Calculated properties

We ran r2SCAN on orthorhombic Y2CuGe4 (space group No. 38) and found that its reflectivity (450 nm) is 52 %, its reflectivity (550 nm) is 56 %, its reflectivity (633 nm) is 57 % and its reflectivity (650 nm) is 57 %.
We ran r2SCAN+U on trigonal MnPdIrO6 (space group No. 163) and found that its magnetic moment per atom is 0.22 μB/atom.
When triclinic C11H12N2O2 (space group No. 2) is calculated with HSE06, the calculated direct band gap is 4.48 eV and the calculated band gap with SOC is 4.43 eV.
We ran r2SCAN on tetragonal Y2HfAlN (space group No. 123) and found that its N 2p orbital occupancy per atom is 4.1 and its normalized first moment of the occupied N 2p projected density of states about EF is -4.47 eV.
When orthorhombic Ca2MnGa3 (space group No. 63) is calculated with r2SCAN, the size of the Mn NMR quadrupolar coupling CQ is 7.44 MHz and the highest NQR transition frequency for Mn is 2.16 MHz.
We ran r2SCAN+rVV10 on tetragonal Zn2AlTe4 (space group No. 111) and found that its real relative permittivity (n² − k²) at 633 nm is 4.2 and its imaginary part of the dielectric function at 633 nm is 0.52.
When Na2AcPuO6 (space group P21/c) is calculated with r2SCAN, the electron effective mass along a direction 10° from the reciprocal axis c* is 17 mₑ, the electron effective mass me* along the b direction is 23 mₑ and the electron effective mass at 10° from the a axis is 24 mₑ.
When Zr3PdPtAuZn3 (space group P-6) is calculated with r2SCAN, the L* (CIELAB colour) is 81, the CIE a* is 1, the CIE b* is 4 and the CIELAB chroma C* is 4.
We ran r2SCAN on hexagonal Sc5Pt9Ge7 (space group No. 174) and found that its Fermi-level density of states g(EF) in the presence of SOC is 0.19 per eV per atom.
We ran r2SCAN on NaMgGa(SO4)3 (space group R3c) and found that its Vzz(S) is -2.29 ×10²¹ V/m², its EFG asymmetry (S) is 0.56, its size of the S NMR quadrupolar coupling CQ is 3.84 MHz and its highest NQR transition frequency for S is 2.01 MHz.
When tetragonal La4RuCu3 (space group No. 123) is calculated with r2SCAN, the L* (CIELAB colour) is 78, the CIE a* is -3, the CIE b* is 4 and the CIELAB chroma C* is 4.
When rhombohedral Sr2CaPd2Pt7 (space group No. 166) is calculated with r2SCAN, the electronic DOS at the Fermi energy is 0.56 per eV per atom.